{"formula": "BaSF", "sg": "C2/m", "xc": "PBE", "formation energy per atom [eV atom⁻¹]": -2.66}
{"formula": "In2SbAs", "sg": "P-4m2", "xc": "HSE06+D3", "magnetic moment per atom [μB/atom]": 0.00}
{"formula": "NiSiP4", "sg": "P2/m", "xc": "r2SCAN", "average volume per atom [Å³ per atom]": 15.0}
{"formula": "Fe2O2(CO3)", "sg": "Cc", "xc": "PBE", "theoretical band-gap energy [eV]": 0.76}
{"formula": "InSn4", "sg": "P6/mmm", "xc": "r2SCAN", "magnetic moment per atom [μB/atom]": 0.00}
{"formula": "W2O3Cl4", "sg": "C2/m", "xc": "r2SCAN+rVV10", "density [g/cc]": 5.16, "E_compound − E_competing phases [meV atom⁻¹]": 28, "cohesion energy [eV atom⁻¹]": 5.06, "DOS at the Fermi level [per eV per atom]": 0.21}
{"formula": "BaRhSi", "sg": "P4/nmm", "xc": "PBE", "magnetic moment per atom [μB/atom]": 0.00}
{"formula": "La2TaSbO8", "sg": "P2", "xc": "HSE06", "formation energy per atom [eV atom⁻¹]": -2.87}
{"formula": "MoBrCl2", "sg": "Cmc2_1", "xc": "r2SCAN+rVV10", "density [g/cc]": 4.12, "E_compound − E_competing phases [meV atom⁻¹]": 8, "cohesion energy [eV atom⁻¹]": 3.62}
{"formula": "Hg3MnSe4", "sg": "P-43m", "xc": "r2SCAN", "magnetic moment per atom [μB/atom]": 0.00}
{"formula": "Pb2Mg5Se7", "sg": "C2/m", "xc": "HSE06", "theoretical minimum direct band gap [eV]": 2.54}
{"formula": "CuAl2PN4", "sg": "Pnma", "xc": "r2SCAN", "formation energy per atom [eV atom⁻¹]": -0.97}